Calculated properties

Crystal, Symmetry, Functional, Volume [Å³ per atom]
FeMnYb2O6, P21/c, r²SCAN, 10.8